DFT results

Q: What does ωB97M-V//ωB97X-D3(BJ) give for gaseous Si(NH2) (name: amidosilicon)?
A: The change in the cation's energy on relaxing from the neutral's geometry is -0.06 eV.

Q: What does ωB97M-V//ωB97X-D3(BJ) give for gaseous CH2NH2 (name: aminomethyl radical)?
A: The change in the cation's energy on relaxing from the neutral's geometry is -0.88 eV.

Task: estimate the ωB97M-V//ωB97X-D3(BJ) result for gaseous BF2Br (name: bromodifluoroborane).
Answer: change in the cation's energy on relaxing from the neutral's geometry -0.31 eV

Task: estimate the ωB97M-V//ωB97X-D3(BJ) result for gaseous AsI2 (name: arsenic diiodide).
Answer: change in the cation's energy on relaxing from the neutral's geometry -0.07 eV